Calculated properties

At the r2SCAN+rVV10 level, a surface W atom (bonded to H and 10 W, and to 2 C of the adsorbate; 0.1 Å above the adsorbate-free surface's top heavy atom) beside reacted ZnEt2 (split into C2H5Zn (on W) and C2H5 (on W)) on bare W(110) (coverage 0.88 per nm²) (remark: other products may be lower) shows a bond distance R(W–H) of 2.05 Å, a shortest W–W bond of 2.74 Å, a largest bond length d(W–W) of 3.18 Å, a distance from W to the nearest C atom of the adsorbate of 2.26 Å and a maximum W–C bond distance to the adsorbate of 2.52 Å.